Within HSE06, a Mg dopant on a Hf site neighboring a F dopant on an O site in monoclinic hafnium oxide (charge 0, spin 1/2, on the O site with 3 Hf at a mean 2.08 Å, about C1 symmetry, nucleus: O with 3 Hf at 2.04 to 2.18 Å, 2.64 Å from the atom with the most spin) (remark: this charge is never the stable one) is found to have a ¹⁷O principal hyperfine coupling constant (smallest in magnitude) of -2.91 MHz, an intermediate-magnitude principal value of the ¹⁷O hyperfine tensor of -3.34 MHz, an oxygen-17 hyperfine interaction tensor eigenvalue farthest from zero of -35.5 MHz and an A_iso^core(¹⁷O) of 8.99 MHz.
An Y dopant on an Al site neighboring a La dopant on an Al site in alpha-alumina (No. 167) (charge +1, spin 1/2, about C1 symmetry, nucleus: O with 2 Al at 1.88 to 1.95 Å, 1 O at 2.12 Å, 1 La at 2.20 Å and 1 Y at 2.26 Å, 2.12 Å from the atom with the most spin) was studied in HSE06, where its ¹⁷O principal hyperfine coupling constant (smallest in magnitude) equals -4.53 MHz, its intermediate-magnitude principal value of the ¹⁷O hyperfine tensor equals -5.31 MHz, its oxygen-17 hyperfine interaction tensor eigenvalue farthest from zero equals -215 MHz and its A_iso^core(¹⁷O) equals 59.1 MHz.